Calculated properties

formula  symmetry  method  mean free path of conduction electrons at 300 K with the r2SCAN meta-GGA [nm]
Li2PdPb  F-43m  phonons alone in r2SCAN, at 300 K  8.7
LaRh3C  Pm-3m  phonons alone in r2SCAN, at 300 K  18.1
Pd5InGe  P4/mmm  phonons alone in r2SCAN, at 300 K  20.9
Heusler LiNi2Sn  -  phonons alone in r2SCAN, at 300 K  10.4